Calculated properties

* ordered BaZr₀.₅Ti₀.₅O₃ (space group #99), neutral Ba vacancy defect, 30 atoms/cell: r2SCAN mean radial shift ⟨Δr⟩ of the defect's first neighbours (negative if inward) 0.076 angstrom, maximum host-atom displacement 0.110 angstrom
* In₂S₄Te (100) (space group #87), 3.6-Å-thick slab: HISS+SOC electron affinity (EA) 6.58 eV
* NbMoSn4 (space group I4/mcm), Sb substituting for Sn, 1 in 16: optB88-vdW average DOS within approximately ±0.4 eV of the Fermi level 0.598 states/eV per atom
* Al₈FeOs₂Ru (space group #6): r2SCAN total magnetic moment per atom 0.11 μ_B/atom
* NiSiV (space group #156), Al dopant on a Si site (next to 4 Ni and 6 V), substituted fraction x = 1/12: PBEsol unit-cell edge length a 3.795 angstrom, c-axis length 9.673 angstrom, average distance from the dopant site to its 10 nearest neighbors 2.589 angstrom, relative change in volume per atom 0.540 %
* ordered TiPtGe₀.₄Si₀.₆ (space group #44), vanadium dopant on a Ti site (site 1 of 3), substituted fraction x = 1/10: r²SCAN0 (remark: doubtful) calculated largest gap near EF 2.008 eV, calculated energy of the lowest unoccupied state relative to the highest occupied state 2.008 eV
* SrPd4Bi2 (space group P42/mnm): r2SCAN formation enthalpy -0.47 eV per atom
* Pd₃Pt₃Zn (space group #176), neutral Pt on the Zn site, 28-atom supercell, elemental reference states: PBEsol formation energy E_f 1.18 eV
* Co₃Si (space group #194), Al dopant on a Si site, substituted fraction x = 1/6: r2SCAN unit-cell edge length a 4.918 angstrom, c-axis length 4.075 angstrom, average distance from the dopant site to its 12 nearest neighbors 2.494 angstrom, relative change in volume per atom 5.379 %
* F₆KPt (space group #166): SevenNet-l3i5 (machine-learned potential) formation enthalpy -1.80 eV per atom
* Br₄Cs₂F₂Ta (110) (space group #12), 6.1-Å-thick slab: PBEsol average DOS within approximately ±0.2 eV of the Fermi level 0.549 states/eV per atom
* CNbTi₂ (space group #12): PET-OMat-S (machine-learned potential) formation enthalpy -0.43 eV per atom
* SSe₃SnTa, Bi dopant on a Se site (next to 1 Sn and 2 Ta) in a sheet, 4.17% Bi-doped: AM05 (remark: doubtful) E_vac − EF 5.09 eV
* AsPd₅Sc (space group #123), Al dopant on an As site, substituted fraction x = 1/4: r2SCAN unit-cell edge length a 3.995 angstrom, c-axis length 6.996 angstrom, average distance from the dopant site to its 8 nearest neighbors 2.506 angstrom, relative change in volume per atom -0.412 %
* W4MoS10 (space group R3m), P substituting for S (site 5 of 10), 1 in 30: r²SCAN+D3(BJ)-ATM substitutional energy 1.90 eV
* BaRh2Si2 (space group P21/c), (010) surface, 13.3 Å film: HSE06 E_vac − EF 3.44 eV
* Hg3S2Te (space group Cc): PET-OMAD-S (machine-learned potential) bulk modulus 50 GPa
* NO₂TiY (space group #24), neutral O self-interstitial, 40-atom supercell, elemental reference states: HSE06 (remark: doubtful: it includes the strain energy of another functional's geometry) formation energy E_f 1.65 eV
* K2PbO3 (space group Cmc21), N substituting for O (next to 2 Pb), 1 in 18: PBEsol total magnetization of the cell 1 μB, largest local magnetic moment (spin contribution) 0.779 μB
* InLa₃Mg₂ (110) (space group #123), 11.0-Å-thick slab: HSE06 average DOS within approximately ±0.2 eV of the Fermi level 0.821 states/eV per atom
* In₂Te₃ (101̄1) (space group #167), 6.1-Å-thick slab: HSEsol (remark: doubtful: this k-mesh is coarse for a metal) IP 5.75 eV
* KLaS₂ (112̄0) (space group #166), 10.6-Å-thick slab: r²SCAN+D3(BJ)-ATM electron affinity (EA) 1.94 eV
* InLi₂Ni (110) (space group #216), 8.7-Å-thick slab: r2SCAN average DOS within approximately ±0.2 eV of the Fermi level 0.531 states/eV per atom
* As₂Ca (space group #11), Ge dopant on an As site (site 2 of 2), substituted fraction x = 1/16: HSE06 calculated energy of the lowest unoccupied state relative to the highest occupied state 0.000 eV
* MgMnTe2 (space group P-4m2): PBEsol+DMFT (remark: not the ground state) max. long-lived d moment (PM state) 4.803 μB, largest instantaneous d-shell magnetic moment 4.823 μB
* SrSe3 (space group P-421m): PET-OMat-S (machine-learned potential) elastic constant C44 17.62 GPa, highest Γ-point phonon frequency of the simulation cell 241.6 cm-1, Poisson's ratio (Hill) 0.260, vL (polycrystal) 3.395 km s⁻¹, transverse acoustic velocity vT in polycrystalline form 1.933 km s⁻¹, Debye temperature (elastic) 214.1 K
* Pd₈Rh (110) (space group #139), 11.6-Å-thick slab: HSE06 calculated Eg 0.00 eV
* AgSnCl3 (space group R-3): HSE12 calculated Eg 4.09 eV
* CuF₅Zn (space group #15), neutral Zn vacancy defect, 28 atoms/cell: HSE06 (remark: not the ground state) calculated energy of the lowest unoccupied state relative to the highest occupied state 0.660 eV, total magnetization of the cell 6 μB, largest local magnetic moment (spin contribution) 1.324 μB
* CrK₃O₈ (space group #121), Rb dopant on a K site (12-fold site), substituted fraction x = 1/6: r²SCAN+rVV10 total magnetization of the cell 2 μB, largest local magnetic moment (spin contribution) 1.113 μB
* Lu3TlC (space group Pm-3m), Sr substituting for Lu, 1 in 24: HSE06 substitutional energy 2.00 eV
* ReSeTe (001) (space group #216), 15.3-Å-thick slab: HSE03+SOC calculated Eg 0.00 eV